Sb₃AsN₄O₄ in No. 1 / HSE / calculated energy band gap 2.82 eV
Sn₃Ge₅Si₄ in No. 6, boron at the silicon position (BSi) (next to 3 Ge and 1 Si), 12.5% B substitution / GGA-PBEsol / density of states N(E) averaged over approximately E_F ± 0.4 eV 0.133 states/eV per atom
CsAcSSe in No. 160 / HSE / calculated maximum gap around the Fermi energy 3.513 eV / calculated gap between the highest occupied and lowest unoccupied levels 3.513 eV
FeNb2O6 in C2/m / r²SCAN / net spin moment 0.44 μ_B/atom
Ni₉Ag₂AuC₃ in No. 164 / optPBE-vdW / density of states N(E) averaged over approximately E_F ± 0.4 eV 0.848 states/eV per atom / spin polarization near the Fermi level -8.14 % / largest atomic spin magnetic moment 0.198 μB / mixing energy relative to Ni₃AuC and Ni₃AgC in the Pm3̄m structure -0.575 meV atom⁻¹
Mg₄VO₅(001) surface in No. 87, 4.2 Å thick / N12-SX (remark: not the ground state) / CBM depth below vacuum 1.34 eV
Sr₂LaTaO₆ in No. 14, neutral oxygen vacancy (VO) (site 1 of 3), cell size N_atoms = 40 / Hartree-Fock (remark: doubtful) / calculated maximum gap around the Fermi energy 7.706 eV
Na₄AgCl₅ in No. 12, selenium at the chlorine position (SeCl) (site 2 of 3), 1 in every 15 substituted / DD-PBE0 (remark: doubtful) / calculated maximum gap around the Fermi energy 3.199 eV
VNiGe(001) surface in No. 62, 10.5 Å thick / OFR2 (remark: doubtful: it includes the strain energy of another functional's geometry) / γ_surf 2.16 J/m2
MgCu₂Se₂(112̄0) surface in No. 166, 11.7 Å thick / optB86b-vdW / CBM depth below vacuum 4.55 eV
Tl2CdSe2 in Pbam / r²SCAN / hole effective mass m_h* harmonically averaged over directions 0.949 m_e / polycrystalline shear modulus in the Voigt-Reuss-Hill approximation 5.29 GPa / Hill-averaged Young's modulus 14.14 GPa / Hill-averaged Poisson ratio 0.338 / longitudinal sound velocity v_l (polycrystalline) 1.715 km s⁻¹ / polycrystalline transverse sound velocity 0.849 km s⁻¹
xenotime-type scandium arsenate(110) surface, 7.1 Å thick / HSE / ionization potential 9.01 eV
Mo₄S₂Se₅Te in No. 6, niobium at the molybdenum position (NbMo) (next to 2 S, 3 Se and 1 Te), 1 in every 16 substituted / HSE06+D3(BJ) (remark: doubtful: it includes the strain energy of another functional's geometry) / substitution energy E_sub -0.64 eV
rutile iridium oxide, cadmium at the iridium position (CdIr), 1 in every 8 substituted / OFR2 / density of states N(E) averaged over approximately E_F ± 0.4 eV 0.537 states/eV per atom
In4Te2SeS in R3m / HSE06+D3(BJ) / calculated maximum gap around the Fermi energy 0.882 eV / calculated gap between the highest occupied and lowest unoccupied levels 0.882 eV
InGaAl2P2Sb2 in Cm, (010) surface, 6.2 Å film / PET-OMAD-S (machine-learned potential) / γ_surf 0.55 J/m2
PdAu6Sn in P-6m2, neutral Au vacancy (site 2 of 2), 24-atom cell / r²SCAN / average outward relaxation of the first-neighbor shell around the defect -0.056 angstrom / maximum atomic displacement in the host lattice 0.170 angstrom
rhodium(III) bromide in No. 12, 2D form, 4 monolayers / TASK / ionization potential 6.26 eV
RhCu₆Ag₂ in No. 44 / r²SCAN / V/N 13.0 Å^3/atom
SrTl₂O₂ in No. 166, 2D form, 1-layer-thick film / vdW-DF-cx / energy of cleavage 0.38 J/m2
phosphonium bromide in No. 129, 2D form, 1-layer-thick film / PBEsol+D3(BJ) / CBM depth below vacuum 1.01 eV
Fe₃Si₄(001) surface in No. 12, 13.3 Å thick / HSE / density of states N(E) averaged over approximately E_F ± 0.2 eV 0.191 states/eV per atom / spin polarization near the Fermi level 9.53 % / largest atomic spin magnetic moment 2.521 μB
iron tetrachloride in No. 65, neutral chlorine vacancy (VCl) (1-fold site), 40-atom simulation cell, Fe-rich chemical potentials / SevenNet-l3i5 (machine-learned potential) (remark: doubtful: it includes the strain energy of another functional's geometry) / formation energy -0.49 eV
Sc₃CoAu₂ in No. 123 / GGA-PBEsol / lattice constant a 3.220 angstrom / lattice parameter c 10.12 angstrom